We ran r2SCAN on Ti<sub>2</sub>NbC<sub>2</sub> (titanium niobium carbide) (R-3m, no. 166) and found that its formation energy per atom is -0.8 eV atom⁻¹.